Task: estimate the ωB97X-D3(BJ) result for gaseous TiI3⁻ (triplet, anion of: titanium triiodide).
Answer: shortest Ti-I distance (center to ligand) 2.669 Å, longest Ti-I distance (center to ligand) 2.682 Å, smallest I-Ti-I angle 113 degrees and largest I-Ti-I angle 124 degrees